First-principles data

formula	symmetry	system	theory	softest optical mode frequency at q = 0 (negative if unstable) [cm^-1]
In1 N4 Sc3	Cmmm	ε_biax = -1.2% in the (001) plane	DFT (PBEsol)	140.1
Co3 Rh1 Si4	R3	-	GFN1-xTB (tight binding)	144.6